Calculated properties

Be₈Na₅RbO₁₁ [No. 2] | r2SCAN | average self-force constant of Rb: 67 N/m | average self-force constant of Na: 54 N/m | average self-force constant of Be: 298 N/m | average self-force constant of O: 264 N/m
SnBaO₂ [No. 14], at 300 K | r2SCAN | cubic anharmonic force as a percentage of the harmonic force at classical thermal displacements: 21 | 4ph percentage of the scattering rate of heat-carrying modes: 13 | percentage of lattice thermal conductivity from wave-like tunnelling: 19
NiZnMg₁₄O₁₆ [No. 47] | r2SCAN+U | Mg phonon band center: 349 cm^-1 | Zn phonon band center: 188 cm^-1 | Ni phonon band center: 232 cm^-1 | O phonon band center: 444 cm^-1
Ag₆TeO₆ [No. 148] | HSE06 + spin-orbit coupling | Seebeck coefficient along a at zero doping and T = 900 K: -415 uV/K | intrinsic Seebeck coefficient along the c axis at 900 K: -492 uV/K
MgMoO4 [Cmcm], electrons | r2SCAN + spin-orbit coupling (remark: The electrons are so heavy that they may hop rather than move in bands, which the calculation assumes) | peak τ-scaled power factor σS²/τ at room temperature: 24 ×10¹⁰ W/(m K² s) | peak τ-scaled power factor σS²/τ at 600 K: 25 ×10¹⁰ W/(m K² s) | peak τ-scaled power factor σS²/τ at 900 K: 22 ×10¹⁰ W/(m K² s)
HgS [P63/m] | r2SCAN + spin-orbit coupling (remark: The undoped crystal's own electrons and holes change the coefficient by 10 μV/K or more up to 10¹⁸ per cm³ at 300 K, up to 10¹⁹ at 600 K and up to 10²⁰ at 900 K, and the second set's often at heavier doping and lower temperature too. Those values, of which some even have their sign reversed, hang on the gap, and on giving electrons and holes the same relaxation time. r2SCAN usually makes a gap too narrow. HSE06 gives these bands a gap of 0.67 eV) | intrinsic carrier conc. (T = 300 K): 3.4e+17 cm⁻³ | intrinsic carrier conc. (T = 600 K): 2.8e+18 cm⁻³ | intrinsic carrier conc. (T = 900 K): 8e+18 cm⁻³
ordered AlSb₀.₁₂₅As₀.₈₇₅ [No. 216], hole transport | HSE06 + spin-orbit coupling | Seebeck coefficient α for a doping density of 1e+18/cm³ at room temperature: 466 uV/K | Seebeck coefficient α for a doping density of 1e+19/cm³ at room temperature: 272 uV/K | Seebeck coefficient α for a doping density of 1e+20/cm³ at room temperature: 112 uV/K | Seebeck coefficient α for a doping density of 1e+21/cm³ at room temperature: 40 uV/K
La3SbO7 [Cmcm], holes | HSE06 + spin-orbit coupling | Seebeck coefficient α for a doping density of 1e+18/cm³ at 900 K: 750 uV/K | Seebeck coefficient α for a doping density of 1e+19/cm³ at 900 K: 552 uV/K | Seebeck coefficient α for a doping density of 1e+20/cm³ at 900 K: 355 uV/K | Seebeck coefficient α for a doping density of 1e+21/cm³ at 900 K: 165 uV/K